{"compound": "clean TiN(100)", "system": "reaction [C6H6N]* + Ru(cymene)(chd) → [C6H6N]Ru(cymene)* + chd (Ru(cymene)(chd) = (1,3-cyclohexadiene)(p-cymene)ruthenium) at a full inhibitor layer of aniline (bound by aniline → C6H6N* + ½ H2; 4.5 per nm²), less one molecule per cell,, 1.78 nm² cell", "method": "optB88-vdW//r2SCAN+rVV10", "remark": "not checked against measurements; a spectator ligand has slipped on or left its metal; an unconfirmed saddle; its electronic state is in doubt", "reaction barrier from the adsorbed state [eV]": 2.65}
{"compound": "hydroxyl-covered (-111) face of monoclinic-phase HfO2 with 2.3 singly coordinated and 2.3 bridging OH species per nm²", "system": "reaction O-H* + HfCl4 → O-HfCl3* + HCl at a full inhibitor layer of butanethiol (bound by BuSH + OH* → C4H9S* + H2O; 3.8 per nm²), less one molecule per cell,, 1.31 nm² cell, gas at 10 Pa", "method": "transition-state theory on HSE06-D3(BJ)//r2SCAN+rVV10", "remark": "not checked against measurements; from a constrained structure, not a true saddle; with estimated vibrations", "log10 of the net turnover frequency in s⁻¹ at 150 °C, neglecting competing reactions": 4.0, "log10 of the net turnover frequency in s⁻¹ at 250 °C, neglecting competing reactions": 4.1, "log10 of the net turnover frequency in s⁻¹ at 350 °C, neglecting competing reactions": 4.1}
{"compound": "bare (110) face of tungsten", "system": "dimethylbis(methylcyclopentadienyl)hafnium adsorbed on a full inhibitor layer of bis(dimethylamino)dimethylsilane (bound by SiMe2(NMe2)2 → SiC4H12N* + C2H6N*; 1.3 per nm²), less one molecule per cell,, 1.48 nm² cell", "method": "transition-state theory on optB88-vdW//r2SCAN+rVV10", "remark": "not checked against measurements; the inhibitors move aside, over an unknown barrier; with estimated vibrations", "Arrhenius activation energy Ea,des for desorption of the intact molecule, T = 250 °C [eV]": 1.66, "log10 of the rate constant for non-dissociative desorption in s⁻¹ at 150 °C": 0.4, "log10 of the rate constant for non-dissociative desorption in s⁻¹ at 250 °C": 4.2, "log10 of the rate constant for non-dissociative desorption in s⁻¹ at 350 °C": 6.7}
{"compound": "amorphous SiO2 with 4.1 OH per nm²", "system": "reaction O-H* + RuCpEt(CO)2 → O-RuEt(CO)2* + CpH (RuCpEt(CO)2 = dicarbonyl(cyclopentadienyl)(ethyl)ruthenium) at a full inhibitor layer of acetic acid (bound by AcOH + OH* → C2H3O2* + H2O; 3.4 per nm²), 1.45 nm² cell", "method": "r2SCAN+rVV10", "remark": "one patch of a glass that a learned potential made; the slab has a lower form", "net Bader charge of the reacting O atom at the TS [e]": -1.48, "net Bader charge of the reacting H atom at the TS [e]": 0.46, "net Bader charge of the reacting Ru atom at the TS [e]": 1.02, "net Bader charge of the reacting C atom at the TS [e]": -0.20}